## (101) face of alpha-cristobalite SiO2 carrying 4.9 hydroxyls per square nanometre as single silanols, N atom (in F4H3N2W; bonded to 2 H, N and W) of the adsorbed product of the step O-WF5* + N2H4 → O-WF4(NHNH2)* + HF (earlier: WF6 binds at O-H and loses F as HF), θ = 0.61 nm⁻²
r2SCAN ΔSCF on r2SCAN+rVV10 geometries results
remark: not checked against measurements; the product may have lower forms
core-level N 1s binding-energy shift (relative to N bonded to 2 H and N in gaseous N2H4): 1.73 eV
initial-state part of the N 1s shift (relative to N bonded to 2 H and N in gaseous N2H4): 3.37 eV
final-state (screening) part of the N 1s shift (relative to N bonded to 2 H and N in gaseous N2H4): -1.64 eV

## clean β-Si3N4(0001) slab, N atom (bonded to 2 C and Sn; N-C 1.44 Å, N-Sn 2.04 Å) of intact adsorbed Sn(NMe2)4, θ = 0.67 nm⁻²
PBEsol ΔSCF on r2SCAN+rVV10 geometries results
remark: not checked against measurements; the surface is metastable, as it has a lower form
core-level N 1s binding-energy shift (relative to N bonded to 2 C and Sn in gaseous Sn(NMe2)4): 0.60 eV

## HfO2(-111) (monoclinic, hydroxylated, 2.3 terminal OH nm⁻² + 2.3 bridging OH nm⁻²), N atom (in C10H24N3W; bonded to 2 C and W, and to Hf of the surface) of the adsorbed product of the step O-H* + W(NtBu)2(NMe2)2 → O-W(NtBu)2(NMe2)* + HNMe2, θ = 0.76 nm⁻²
HSE06 ΔSCF on r2SCAN+rVV10 geometries results
remark: not checked against measurements; the product may have lower forms
core-level N 1s binding-energy shift (relative to N bonded to 2 C and W in gaseous W(NtBu)2(NMe2)2): 0.14 eV

## chlorinated α-Al2O3(0001), with 5.1 terminal Cl and 5.1 bridging OH per nm², N atom (in C9H24HfN3; bonded to 2 C and Hf, and to Al of the surface; one of 2 alike) of the adsorbed product of the step O-H* + Hf(NEtMe)4 → O-Hf(NEtMe)3* + HNEtMe, coverage 0.73 per nm²
PBEsol ΔSCF on r2SCAN+rVV10 geometries results
remark: not checked against measurements; the product may have lower forms
core-level N 1s binding-energy shift (relative to N bonded to 2 C and Hf in gaseous Hf(NEtMe)4): 2.37 eV

## monoclinic HfO2(010) sandwiched between TiN(001) electrodes, N atom (bonded to 6 Ti at 2.08 to 2.20 Å; 3.0 Å from the defect's centre; 2.1 Å into the electrode from the electrode's outer plane) at an N vacancy (4.2 Å into the electrode from the electrode's outer plane) in a stack
LAK ΔSCF on r2SCAN geometries results
remark: atoms' shifts narrowly missed their lab check; one small model of the interface; the stack has a lower, rebuilt form
core-level N 1s binding-energy shift (relative to the same atom without the defect): 0.12 eV

## hydroxylated monoclinic ZrO2(-111), with 4.5 bridging OH per nm², N atom (bonded to 3 Si, and to Zr of the surface) of intact adsorbed trisilylamine, coverage 0.75 per nm²
HSE06 ΔSCF on r2SCAN+rVV10 geometries results
remark: not checked against measurements
core-level N 1s binding-energy shift (relative to N bonded to 3 Si in gaseous SiH3(NSi2H6)): -1.76 eV

## clean Si(100)-p(2×2) with buckled dimers, N atom (bonded to 2 C and Zr, and to Si of the surface; one of 2 alike) of intact adsorbed Zr(NEtMe)4, θ = 0.42 nm⁻²
PBEsol ΔSCF on r2SCAN+rVV10 geometries results
remark: not checked against measurements; partly dissociated, with a bond stretched by over 18%
core-level N 1s binding-energy shift (relative to N bonded to 2 C and Zr in gaseous Zr(NEtMe)4): 1.35 eV

## Si(001)–Si3N4 interface, N atom (bonded to 3 Si at 1.74 to 1.80 Å; 3.4 Å from the defect's centre; 2.5 Å into the amorphous Si3N4 from the interface) at an N vacancy (charge -1; 3.2 Å into the amorphous Si3N4 from the interface) in a stack
r2SCAN ΔSCF on HSE06 geometries results
remark: atoms' shifts narrowly missed their lab check; one small model of the interface
core-level N 1s binding-energy shift (relative to the same atom without the defect): -0.77 eV

## AlN (aluminum nitride), germanium-boron pair (Ge_{Al}–B_{Al}), charge -1, atom: N with 1 B at 1.39 Å and 2 Al at 1.84 to 1.85 Å, 1.4 Å from the defect
PBEsol ΔSCF on r2SCAN geometries results
remark: such values missed their lab check
core-level N 1s binding-energy shift (relative to the perfect crystal): -1.49 eV

## wurtzite GaN in P63mc, interstitial Rh, charge +3, atom: N with 4 Ga at 2.01 to 2.05 Å and 1 Rh at 2.21 Å, 2.2 Å from the defect
HSE06 ΔSCF on r2SCAN geometries results
remark: such values missed their lab check
core-level N 1s binding-energy shift (relative to the perfect crystal): 1.83 eV